DFT results

## clean GaAs(110), strained by +3.0% in its plane, neutral Si atom on Ga's site, 1.44 nm² cell
rev-vdW-DF2//r2SCAN+rVV10 results
remark: r2SCAN+rVV10 missed its lab check
surface segregation energy from the 6th atomic layer, negative if favorable: -0.50 eV
segregation energy from the sixth atomic layer to the second atomic layer, negative if favourable: -0.32 eV
ΔE_seg (L6 → L4), <0 favourable: -0.09 eV